Calculated properties

| Crystal | Space group | Case | Method | Remark | Result |
|---|---|---|---|---|---|
| hydroxylated (0001) surface of α-Al2O3 with a bridging OH density of 15.3 nm⁻² | - | O atom (in Cl3HMoO; bonded to H and Mo; accepting an H bond from O) of the adsorbed product of the step O-MoCl4* + H2O → O-MoCl3(OH)* + HCl (earlier: MoCl5 binds at O-H and loses Cl as HCl), coverage 0.73 per nm² | r2SCAN ΔSCF on r2SCAN+rVV10 geometries | not checked against measurements; the product may have lower forms | EB(O 1s) − EB(O 1s of O bonded to 2 H in gas-phase H2O) -4.21 eV; initial-state part of BE(O 1s) − BE(1s of O bonded to 2 H in H2O gas) -0.75 eV; final-state component ΔE_final of the O 1s shift from O bonded to 2 H in H2O gas -3.46 eV |
| the gas-phase ion-pair formation e⁻ + GeHMeCl → GeHCl⁻ + CH3⁺ + e⁻ | - | - | ωB97M-V//ωB97X-D3(BJ) | not checked against measurements | reaction threshold energy from thermochemistry at 0 K 10.21 eV |
| reaction 4/3 Al(C2H5)3(g) + NiCp(NO)(g) → NiAl(s) + 1/3 AlCp(g) + 2/3 CpH(g) + 4 C2H4(g) + 5/3 H2(g) + NO(g) | - | - | ωB97M(2) with measured sublimation enthalpies and rev-vdW-DF2's formation energy of the solid | the same calculation in ωB97M-V missed its lab check | ΔHr at 298 K 3.50 eV |
| orthorhombic Pca21 HfO2 in which Y takes 12.5% of the metal sites by filling one adjacent metal plane after another normal to the a axis and 3.12% of the O atoms are removed to balance the charge | - | stress-free, Hf28Y4O62 cell | DFT (LDA) | not checked against measurements | mean electronic dielectric constant 5.00 |
| amorphous Al2O3 layer on the ZnO(11-20) substrate | - | model's 55 O atoms bonded to three Al in the amorphous Al2O3 in a stack | PBEsol on HSE06 geometries | atoms' shifts narrowly missed their lab check; one small model of the interface; includes this model's interface dipole | mean initial-state O 1s binding energy shift relative to the average in the ZnO interior -0.77 eV; lowest initial-state O 1s BE shift with respect to the average line position in the ZnO interior -1.46 eV; maximum initial-state chemical shift of the O 1s binding energy from its average inside the ZnO 0.15 eV |
| Al(C2H5)Br2(ads) on Al3Sc(111) with Al/Sc termination | - | - | RPBE//rev-vdW-DF2 | the same calculation in rev-vdW-DF2 missed its lab check; some starts fell apart, so it may be short-lived | ΔE_ads (negative for stable adsorption) -0.90 eV; formation energy relative to Al(s), HBr(g), CH4(g) and H2(g) -1.40 eV |
| Al3Ni | Pnma | jump of one host Al atom into a neighboring Al vacancy, 2.83 Å jump with fractional vector 0, -0.39, 0, from the 8d Al site to an equivalent one | r2SCAN + a wind-force scattering model | this method missed its lab check; its sign is often wrong in transition metals | electron-wind coefficient K = Z*_wind ρ for current along the jump (negative for a push along the electron flow) -37 μΩ cm |
| amorphous SiO2 with 4.1 OH per nm² | - | reaction O-H* + Mo(C6H6)2 → O-Mo(C6H6)(C6H6·H)* at a full inhibitor layer of bis(dimethylamino)dimethylsilane (bound by SiMe2(NMe2)2 + H* → SiC4H12N* + C2H7N; 2.1 per nm²), less one molecule per cell,, 1.45 nm² cell, gas at 10 Pa | transition-state theory on rev-vdW-DF2//r2SCAN+rVV10 | not checked against measurements; a spectator ligand has slipped on or left its metal; a structure isn't fully relaxed; one patch of a glass that a learned potential made; the product can fall back, so it assumes a further step that takes 1 s; the reference layer relaxed to a lower form; the slab has a lower form; with estimated vibrations | log10(r_net / s⁻¹) per site at 150 °C, competing reactions neglected -15.9; log10(r_net / s⁻¹) per site at 250 °C, competing reactions neglected -13.1; log10(r_net / s⁻¹) per site at 350 °C, competing reactions neglected -12.5 |
| reaction MoCpN(CO)2* → MoCp(CO)2* + N* on Mo(110) | - | - | r2SCAN+rVV10//rev-vdW-DF2 | the same calculation in rev-vdW-DF2 missed its lab check; the saddle has no imaginary mode on a rigid slab | intrinsic activation energy of the surface step, from the adsorbed reactant 0.94 eV |
| Si–O bond cleavage in Si(OSiH3)(OH)F-OSiH3 (a cluster model of SiO2) by HF in aqueous solution | - | 3 further explicit waters, etchant at 1 mol/L, associative path | ωB97M-V/SMD//B3LYP-D4 | this method missed its lab check | relative Gibbs energy of the post-reaction complex (25 °C, separated reactants as zero) 22.4 kJ/mol |
| 4-atom Mo cluster on TiN(111), with a full layer of O in the places of the next N, and H on one O in three | - | - | r2SCAN+rVV10 | an idealized termination; this method missed its lab check; reactions weren't searched for, so a lower one may exist | energy of a surface-bond-breaking form relative to the ground-state intact form -2.21 eV |
| aqueous equilibrium [Ce(H2O)9]⁴⁺ + Cl⁻ ⇌ [CeCl(H2O)7]³⁺ + 2 H2O | - | - | ωB97M-V/C-PCM//B3LYP-D4 with no outer waters | the same calculation in ωB97M-V/SMD missed its lab check | binding constant expressed as log10 K at 25 °C 12.9 |
| β-phase Ga2O3 (C2/m) at a doping level of 3.2×10²¹ cm⁻³ (Ta substituting for 8.33% of the Ga atoms) | - | periodic array of neutral dopants, site beside 6 O, at the undoped r2SCAN lattice, no spin-orbit coupling | TASK on r2SCAN geometries | not checked against measurements; dopant states pin the Fermi level, so the carrier count is an estimate | band velocity relative to the undoped band's (corrected for the array's band folding, conduction band, at the level that 0.5 electrons per dopant would reach) 0.95; spectral weight kept by the unfolded band (conduction band, at the level that 0.5 electrons per dopant would reach) 86 %; share of the band on Ta (conduction band, at the level that 0.5 electrons per dopant would reach) 7.3 %; share of the band on the replaced atom before doping (conduction band, at the level that 0.5 electrons per dopant would reach) 4.2 % |
| In4IrBa | Pmma, orthorhombic | r2SCAN structure, axes b < c < a | r2SCAN + Boltzmann transport with a constant relaxation time | this method missed its lab check on Hall coefficients for a constant mean free path | ordinary low-field Hall coefficient RH for B ∥ a at 295 K (negative for electrons) 9.60 ×10⁻¹⁰ m³/C; low-field Hall coefficient R0 for H ∥ b at T = 295 K 16.0 ×10⁻¹⁰ m³/C; ordinary Hall resistivity per unit field ρH/B at 295 K for weak B along c (negative for electron-like conduction) 7.38 ×10⁻¹⁰ m³/C; direction-averaged ordinary low-field Hall coefficient RH at 295 K (negative for electrons) 11.0 ×10⁻¹⁰ m³/C |
| Si/W(110) adlayer system with atomic Si | - | 1.14 nm² cell | r2SCAN+rVV10//rev-vdW-DF2 | lies above a mixture of thinner and denser layers in rev-vdW-DF2 | mean energy of formation per adsorbate from SiH4(g) and H2(g) at 7.9 per nm² -1.22 eV |
| Si–N bond cleavage in Si(CH2SiH3)(OH)2-NHSiH3 (a cluster model of SiCN) by F⁻ in aqueous solution | - | 3 further explicit waters, etchant at 1 mol/L, associative path | r2SCAN-D4/SMD//B3LYP-D4 | this method missed its lab check; in ωB97M-V/SMD it lies below a neighboring minimum, so is no barrier from that side | G_rel of the 3rd TS (Si–N bond scission with H transfer, T = 25 °C, zero at isolated reactants) 49.5 kJ/mol |